Computed values

When CdHgZn2Te3Se (Cm) is calculated with PET-OMat-S (machine-learned potential), the polycrystalline shear wave velocity is 1.687 km/s and the θD from elastic constants is 178.0 K.